Q: What does AM05 give for CuAu (Pm$\bar{3}$m) ((001) plane strained biaxially by -2.4%)?
A: The density of states N(E) averaged over approximately E$_{F}$ ± 0.2 eV is 0.295 states/eV per atom, the average v$_{F}$ is 10.92 10⁵ m/s and the average in-plane stress (tensile positive) is 0.135 GPa.

Q: What does DFT-PBEsol give for CuMoTi$_{2}$ (Fm$\bar{3}$m)?
A: The cell volume per atom is 14.5 Å³/atom.

Task: estimate the DFT (r2SCAN) result for Y3TaS7 (Cmcm).
Answer: density ρ 4.379 g/cc, mean nearest-neighbor separation 2.545 Å, lattice constant a 8.866 Å, b-axis length 12.64 Å, c lattice constant 9.099 Å and average first-shell bond length around the S site 2.615 Å

Q: What does DFT-PBEsol give for ZnNa$_{2}$SiS$_{4}$ (Pc)?
A: The cell volume per atom is 22.0 Å³/atom.

Q: What does DFT (r2SCAN) give for YHfGe (I4/mmm)?
A: The formation enthalpy is -0.72 eV per atom.

Task: estimate the DFT-PBEsol result for wurtzite CdSe (+2.25% shear, axes [0001] and [11$\bar{2}$0]).
Answer: calculated energy band gap 0.52 eV
Experiment gives unstrained CdSe (hexagonal, P63mc) a band gap of 1.74 eV.

Task: estimate the r2SCAN+rVV10 result for LiSbS (P2$_{1}$/m).
Answer: cell volume per atom 23.0 Å³/atom

Q: What does AM05 give for K2NiF4-type NiRb$_{2}$F$_{4}$ (magnetic moments in a 120° spiral)?
A: The maximum spin magnetic moment on a single atom is 1.653 Bohr magnetons and the ΔE with respect to the FM-start solution is 0.224 meV per Ni atom.

Task: estimate the HSE06+D3 result for rhombohedral S (R-3) (+2.25% biaxial strain in the (0001) plane, other dimensions held) (remark: doubtful).
Answer: direction-averaged hole mass m$_{h}$ (harmonic mean) 2.904 m_e

Q: What does HLE17 give for CuAuK$_{2}$Se$_{2}$ (C2/m)?
A: The calculated energy band gap is 2.46 eV.

Q: What does DFT (r2SCAN) give for In2Ga2PSb3 (P-4m2)?
A: The cell volume per atom is 29.6 Å³/atom.

Q: What does HSE06+BSE give for SnH$_{3}$Cl (Cmc2$_{1}$)?
A: The binding energy of the lowest Q = 0 exciton is 1.135 eV, the photon energy of the first optically allowed exciton resonance is 4.942 eV and the BSE refractive index at 589 nm is 1.921.

Q: What does DFT-PBEsol give for Pd$_{5}$Fe$_{3}$ (Cmmm) (NM calculation)?
A: The cell volume per atom is 13.0 Å³/atom.

Q: What does SCAN+rVV10 give for TaSn$_{2}$LaO$_{6}$ (Fm$\bar{3}$m)?
A: The electron band mass is 0.28 m_e.

Task: estimate the DFT (r2SCAN) result for SiC (P3m1) (+0.75% shear, axes [11$\bar{2}$0] and [0001]) (remark: doubtful).
Answer: electron band mass 0.35 m_e
Experiment gives unstrained SiC (6H, P63mc) an electron mass of 0.61 m_e.

Q: What does revTPSS give for Al$_{4}$GaAsSb$_{4}$ (Imm2)?
A: The electron band mass is 0.11 m_e.

Q: What does DFT (LDA) give for Ge$_{5}$C$_{7}$ (Cm) ((001) plane strained biaxially by -1.2%)?
A: The density of states N(E) averaged over approximately E$_{F}$ ± 0.4 eV is 0.163 states/eV per atom and the average in-plane stress (tensile positive) is -4.899 GPa.

Q: What does DFT (LDA) give for a freestanding sheet of MoTaS$_{2}$Se$_{2}$ (uniaxial Δa/a$_{0}$ = +2%, with a the shortest lattice vector) (remark: doubtful)?
A: The vacuum work function is 6.09 eV.

Task: estimate the DFT (r2SCAN) result for yuanjiangite (SnAu).
Answer: lattice constant a 4.360 Å, c lattice constant 5.587 Å, density ρ 11.40 g/cc, mean nearest-neighbor separation 2.836 Å, d$_{min}$(Au–first shell) 2.793 Å and longest center-to-vertex distance in the Au coordination polyhedron 2.879 Å
Experimentally, it has a = 4.323, c = 5.523 Å (NiAs (B8) type, powder, X-ray diffraction) and a density of 11.6 g/cm³ (NiAs type).

Q: What does DFT (r2SCAN) give for CdTiN2 (I41/amd)?
A: The cell volume per atom is 11.5 Å³/atom.

Task: estimate the MACE-MPA-0 (machine-learned potential) result for Ni$_{14}$CoPt (Amm2).
Answer: formation enthalpy 0.00 eV per atom

Q: What does rSCAN give for Al$_{6}$N$_{5}$As (R3) ((0001) plane strained biaxially by -1%)?
A: The calculated direct band gap is 2.852 eV.

Task: estimate the MACE-MPA-0 (machine-learned potential) result for CoV$_{7}$ (I4/mmm).
Answer: lowest zone-center optical phonon frequency (negative if imaginary) 140.6 cm-1

Q: What does HISS give for Co$_{4}$IrZr (F$\bar{4}$3m) (uniaxial [001] strain of +1%)?
A: The calculated energy band gap is 0.00 eV.